When Cd2ZnMg3Cl6 [C2/m, No. 12] is calculated with PET-OMat-S (machine-learned potential), the Debye characteristic temperature from elastic data is 133.1 K.